crystal  space group  theory  result  experimental value
alpha-elemental boron  -  OFR2  theoretical smallest direct gap 1.825 eV  B (amorphous): smallest direct gap = 2.08 eV (298 K, onset of direct absorption, tentative assignment, 0.37 um film, optical absorption)
TaWSe2Te2  P3m1  LDA  density of states within about 0.2 eV of the Fermi level 0.512 states/eV per atom  -
Rb2TeBr4I2  I4/m  LDA  volume 34.0 Å³/atom  -
Ta7W  Cmmm  r2SCAN  density of states within about 0.2 eV of the Fermi level 1.146 states/eV per atom  -